Simulation summary

Calculations on TiNi austenite with r2SCAN+D4 yield a net magnetic moment of 0.00 μB/atom.